Computed values

The (100) face of HoCu4In (F-43m) (terminated by half a plane of Ho over 2 Cu) was studied in DFT (r2SCAN), where its work function equals 3.11 eV.
O vacancy in NaVO2F2 (P21) (site 2a at 0.22 0.04 0.56) was studied in DD-RSH-CAM (remark: further charges may be stable), where its (2+/+) charge transition level above the VBM equals 3.07 eV and its (2+/+) charge transition level below the CBM equals 3.15 eV.
Within DFT (r2SCAN), Al on Ti's site next to Y on Ti's site in anatase TiO2 (I41/amd) (remark: the host may rearrange around Al_Ti–Y_Ti(+1); a lower state of Al_Ti–Y_Ti(+1) may be missing; the host may rearrange around Y_Ti(+1)) is found to have a pair binding energy for (Al_Ti–Y_Ti)⁺ formed from Al_Ti⁰ + Y_Ti⁺ (> 0 is attractive) of 0.56 eV.
The (100) face of Pd5SbAs (P4/mmm) (terminated by half a plane of Pd2Sb over Pd3As) was studied in DFT (r2SCAN), where its directionally averaged tensile surface stress equals 0.3 N/m.
Within hybrid DFT (HSE06), the (C_Si–Na_i) defect complex in diamond cubic elemental silicon is found to have a pair binding energy for (C_Si–Na_i)⁺ formed from C_Si⁰ + Na_i⁺ (> 0 is attractive) of -0.41 eV.
Within r²SCAN+rVV10 with HSE06 band edges, a Cl_Se center in 2H epsilon-gallium monoselenide (Wyckoff site 2g, x = 0, y = 0, z = 0.35, growth conditions minimizing the defect's E_form) is found to have a midgap formation energy of 1.21 eV.
A V_O center in Sr3Al3Ge2SbO14 (P321) (Wyckoff 2d, x = 1/3, y = 2/3, z = 0.82) was studied in r²SCAN with HSE06 band edges (remark: further charges may be stable), where its (2+/0) charge transition level above the VBM equals 2.21 eV and its (2+/0) charge transition level below the CBM equals 3.26 eV.
Within DFT (r2SCAN), the (001) surface of ZrCoSi (Pnma) (ending in Zr over Si) is found to have a directionally averaged tensile surface stress of 0.5 N/m.
A V_Sr center in Sr3AlP3 (Cmce) (at (0, 0.17, 0.15), Wyckoff 8f) was studied in r²SCAN+rVV10 with HSE06 band edges, where its ZPL of the conduction-band-to-defect transition (initial charge state -1) equals 1.10 eV, its lattice reorganization energy λ (e⁻ capture, initial q = -1) equals 0.34 eV, its mean phonon energy Eph for capture of an electron by the -1 charge state equals 28 meV, its lower bound on the HR factor for electron capture at charge -1 equals 12.1, its classical nonradiative multiphonon (NMP) barrier for electron capture in charge state -1 equals 0.42 eV and its luminescence band maximum for radiative capture of an electron by the defect with charge -1 equals 0.76 eV.
Within hybrid DFT (HSE06), an Y_La center in hexagonal lanthanum(III) oxide (P-3m1) (remark: a level of Y_La(-1) may be missing) is found to have a total magnetization for charge state q = -1 of 1 μ_B.
The (11-1) surface of AgTiO(AsO4) (C2/c) (ending in Ag over O, from the bulk band edges) was studied in DFT (r2SCAN), where its VBM depth below vacuum equals 6.84 eV.
Within DD-RSH-CAM, a Cr_i center in cubic scandium(III) oxide (Ia-3) (remark: further charges may be stable) is found to have a (+/0) charge transition level above the VBM of 6.53 eV and a (+/0) charge transition level below the CBM of 0.76 eV.
Within DFT (r2SCAN), the (101) face of PuIr2Si2 (P4/nmm) (terminated by half a plane of Pu over IrSi) is found to have a local magnetic moment of the topmost Pu atoms of 4.97 μ_B.
BaSrCuSi (R3m) was studied in r²SCAN+rVV10, where its energy of exfoliation equals 46.3 meV/Å², its energy per atom required to isolate a layer from the bulk equals 182 meV per atom, its monolayer DOS at EF equals 0.83 per eV per atom, its vacuum level difference between the two sides of the monolayer equals 0.09 eV and its monolayer total magnetic moment equals 0.97 μB per formula unit.
Mg on Bi's site in Bi(HSeO3)(SeO3) (Cc) was studied in r²SCAN+rVV10 with HSE06 band edges (remark: further charges may be stable), where its (0/-) charge transition level above the VBM equals 1.14 eV and its (0/-) charge transition level below the CBM equals 3.74 eV.
A Sr_Cs center in CsLiCN2 (P2/c) (at the chemical potential limit most favorable to the defect) was studied in r²SCAN with HSE06 band edges, where its formation energy in the +1 charge state with the Fermi level at the valence band maximum equals -1.31 eV, its formation energy in the 0 charge state with the Fermi level at the valence band maximum equals 1.84 eV and its formation energy in the -1 charge state with the Fermi level at the valence band maximum equals 5.46 eV.